Calculations on cubic CaO(100) deposited on cubic LiF(100) with r2SCAN+rVV10 yield a work of separation of 0.499 J/m², a closest atomic contact across the interface of 2.01 Å and an interfacial dipole energy of -0.567 eV. With r2SCAN+rVV10, we obtain for cubic YH$_{2}$(111) deposited on cubic Pt(111) a work of separation of 3.67 J/m², a closest atomic contact across the interface of 1.69 Å and a contact potential difference (CPD) of -2.96 eV. With r2SCAN+rVV10, we obtain for W(110) on top of MgTiO$_{3}$(10$\bar{1}$4) (remark: this method failed a lab check: a work of adhesion's change between two substrates) a work of separation of 1.54 J/m², a work of adhesion W$_{ad}$ (at most 2γ_metal) of 1.54 J/m² and a wetting angle θ of 127 deg. With r2SCAN+rVV10, we obtain for P63mc CdBr2(0001) [4H polytype] on F-43m BeTe(110), fit 3 a work of separation of 0.158 J/m², a closest atomic contact across the interface of 3.71 Å and an interfacial dipole energy of 0.00445 eV.